1. GdWO4Cl (C2/m, #12): r²SCAN largest spin moment on one atom 6.754 μB
2. CaLa4Te5 (I4/m, #87), iodine replacing tellurium (next to 1 Ca and 5 La), on 1 of 15 sublattice sites: PET-OMAD-S (machine-learned potential) substitution energy 0.59 eV
3. Sc2Co3Ga (P63/mmc): PBEsol+DMFT largest lasting moment of a d shell in the paramagnet 0.306 μB, largest instantaneous moment of a d shell 1.454 μB, mass enhancement of the quasiparticles 1.480
4. FeAuSb4 (P21/c, #14): MACE-MPA-0 (machine-learned potential) bulk modulus 64 GPa
5. LaCu2Ga3 (P6/mmm), Pb substituting for Ga, 1 in 18: r²SCAN density of states within about 0.4 eV of the Fermi level 0.316 states/eV per atom
6. Y2SiS (I41/amd, #141), neutral native sulfur interstitial, 32-atom supercell, referenced to the pure elements: r²SCAN+SOC (remark: doubtful: it includes the strain energy of another functional's geometry) formation energy 0.38 eV
7. Rb2NbO3F (100) (I4mm, #107), thickness t = 8.0 Å: r²SCAN+D3(BJ) electron affinity 0.90 eV
8. NbCuTe2 (P21/m), (001) surface, 6.9 Å film: HSE work function 4.42 eV
9. Ga2SSeTe (010) (Cm, #8), thickness t = 7.8 Å: DFT-LDA (remark: doubtful: it includes the strain energy of another functional's geometry) surface energy 0.49 J/m2
10. DyAl3C3 (P63/mmc, #194), neutral carbon vacancy defect (5-fold site), 42-atom supercell, referenced to the pure elements: HSE (remark: doubtful: it includes the strain energy of another functional's geometry) formation energy -5.20 eV
11. ordered MoSi0.5Ge1.5 (010) (Cm, #8), thickness t = 6.5 Å: r²SCAN calculated band gap 0.00 eV
12. VSCl (C2/m, #12), two-dimensional (2D) nanosheet, 1 layer thick: PBEsol+DMFT largest lasting moment of a d shell in the paramagnet 1.755 μB, largest instantaneous moment of a d shell 2.304 μB
13. Ti6CoGa2 (P-62m, #189): PET-OMat-S (machine-learned potential) elastic constant C44 66.28 GPa, Poisson's ratio (Hill average) 0.285
14. Ba2Pt3Zn6 (P31m), neutral Zn vacancy (8-fold site), 33-atom cell: r²SCAN density of states within about 0.4 eV of the Fermi level 0.358 states/eV per atom
15. Sn2Mo2S7Te (Cm, #8): r²SCAN-L density of states within about 0.4 eV of the Fermi level 0.413 states/eV per atom
16. elemental gallium, slab model of the (010) surface, ~12 Å thick: vdW-DF-cx (remark: doubtful) density of states within about 0.2 eV of the Fermi level 0.407 states/eV per atom